First-principles data

r2SCAN predicts that Mg on Hf's site next to interstitial H in HfO2 [Pca21] (charge -1, C1 symmetry, atom: the defect's H, with 1 O and 1 Hf as neighbours) has an O–H–Hf bond angle of 68 deg, a H...O separation to the closest acceptor toward which the O-H bond is directed of 2.08 Å, a donor–acceptor distance d(O···O) for the closest acceptor faced by O–H of 2.64 Å and a donor–hydrogen–acceptor angle for O–H and the nearest acceptor it faces (O) of 115 deg.